Calculated properties

Pd2SiS6 in C2/m; r²SCAN+D3(BJ); avg. NN distance at the Si site (6 neighbors): 2.311 Å
PbSe8Si5 in C2/m; r²SCAN+rVV10; avg. NN distance at the Si site (6 neighbors): 2.632 Å
ordered Si0.5Ge0.5O2 in P2_1/c; r2SCAN meta-GGA; avg. NN distance at the Si site (6 neighbors): 1.793 Å
HgSeSi in P2_1/m; DFT (PBEsol); avg. NN distance at the Si site (6 neighbors): 2.653 Å